HISS run on MoSe3 [Imma] finished: mean density of states in a window of roughly ±0.2 eV centred on E_F = 0.451 states/eV per atom
r2SCAN+SOC run on AlRuY [#187], on the lattice of YRuGa finished: mean density of states in a window of roughly ±0.2 eV centred on E_F = 0.593 states/eV per atom, mean magnitude of the group velocity on the Fermi surface = 5.059 10⁵ m/s
DFT-HSE06 run on CdPt2Fe [#123] finished: mean density of states in a window of roughly ±0.2 eV centred on E_F = 0.260 states/eV per atom, spin polarization near the Fermi level = -35.26 %, largest on-site spin moment = 3.701 μ_B
DFT-PBEsol run on Sc3PtGa3Si2 [P-62m] finished: mean density of states in a window of roughly ±0.2 eV centred on E_F = 0.434 states/eV per atom, isotropic shear modulus μ (Hill approximation) = 62.45 GPa, isotropic Young's modulus in the Voigt–Reuss–Hill (VRH) scheme = 159.3 GPa, elastic stiffness c11 = 176.9 GPa, elastic stiffness c12 = 88.24 GPa, elastic stiffness c13 = 83.37 GPa